Computed values

1. reaction Ti(CH3CH(CH3)O)3(NH3)* → Ti(CH3CH(CH3)OH)(CH3CH(CH3)O)2(NH2)* on N/Ti-terminated TiN(100): RPBE//rev-vdW-DF2 (remark: this method puts whole depositions too far uphill) reaction energy (each species adsorbed separately) 0.35 eV
2. Rh (space group Fm-3m), Mo on Rh's site at the coherent twin boundary on (111): RPBE on r²SCAN geometries (remark: not checked against measurements) segregation energy (on the site nearest the fault plane, negative if bound) -0.065 eV, segregation energy (on the lowest site near the fault, negative if bound) -0.085 eV